Simulation summary

crystal	system	theory	remark	E_a from the adsorbed state [eV]	E_TS − E(separated reactants) [eV]	reverse activation energy from the adsorbed products [eV]	maximum uphill energy along the full pathway through desorption, from any state to any later one [eV]
α-cristobalite SiO2(101) with 4.9 single silanols per nm²	reaction O-H* + SiMe3(NHSiMe3) → O-SiMe3* + SiMe3(NH2) (first ligand exchange), 1.63 nm² cell	RPBE//r2SCAN+rVV10	r2SCAN+rVV10 missed its lab check on barriers	0.97	1.23	1.35	1.23